formula & system & method & remark & result \\
\hline
β-phase Si$_3$N$_4$(0001) functionalized with 6.0 NH$_2$ nm⁻² and 6.0 NH nm⁻² & one impact of a neutral 25 eV Ar atom, incident along the normal, on a line that passes 1.55 Å from H 0.1 Å above the top and 0.40 Å from H 0.8 Å below the top, slab at 0 K, depths below the host's highest atom, negative above it & r2SCAN molecular dynamics & one trajectory, not a mean & nearest-neighbor distance of the projectile at t = 37.1 fs 2.09 angstrom; nearest-neighbor distance of the projectile at t = 54.4 fs 2.16 angstrom; nearest-neighbor distance of the projectile at t = 91.4 fs 2.21 angstrom; nearest-neighbor distance of the projectile at t = 119.8 fs 2.20 angstrom; nearest-neighbor distance of the projectile at t = 160.8 fs 2.41 angstrom; nearest-neighbor distance of the projectile at t = 186.6 fs 3.11 angstrom \\
a-SiO$_2$ with F (reconstructed) & one impact of a neutral 25 eV Xe atom, incident along the normal, aimed at a point 0.1 Å from the highest Si atom, on a line that passes 0.89 Å from F 0.8 Å above the top and 0.10 Å from Si 0.4 Å below the top, slab at 0 K, depths below the host's highest atom, negative above it & r2SCAN molecular dynamics & one trajectory, not a mean; a learned potential made the glass & nearest-neighbor distance of the projectile at t = 101.4 fs 2.64 angstrom; nearest-neighbor distance of the projectile at t = 184 fs 3.05 angstrom; nearest-neighbor distance of the projectile at t = 267.2 fs 2.68 angstrom; nearest-neighbor distance of the projectile at t = 392.2 fs 3.62 angstrom; nearest-neighbor distance of the projectile at t = 472.9 fs 4.01 angstrom \\
hydroxylated monoclinic HfO2(-111), with 2.3 terminal OH and 2.3 bridging OH per nm², after adding 6.1 HF per nm² & one impact of a neutral 25 eV Ar atom, incident along the normal, aimed at a point 0.1 Å from the highest Hf atom, on a line that passes 1.56 Å from H 0.9 Å above the top and 1.62 Å from H 0.8 Å above the top, slab at 0 K, depths below the host's highest atom, negative above it & r2SCAN molecular dynamics & one trajectory, not a mean & nearest-neighbor distance of the projectile at t = 42.8 fs 2.31 angstrom; nearest-neighbor distance of the projectile at t = 58.7 fs 2.15 angstrom; nearest-neighbor distance of the projectile at t = 96.1 fs 2.34 angstrom; nearest-neighbor distance of the projectile at t = 160.9 fs 2.22 angstrom; nearest-neighbor distance of the projectile at t = 282.1 fs 3.50 angstrom; nearest-neighbor distance of the projectile at t = 362.7 fs 3.22 angstrom \\